According to PET-OMAD-S (machine-learned potential), BeZn2Se3 (I-4m2) has a modulus of rigidity (Hill average) of 33.38 GPa, a Hill Young's modulus EH of 85.89 GPa, a single-crystal elastic constant C11 of 118.7 GPa, a single-crystal elastic constant C12 of 28.46 GPa, a single-crystal elastic constant C13 of 52.63 GPa and a single-crystal elastic constant C33 of 98.26 GPa.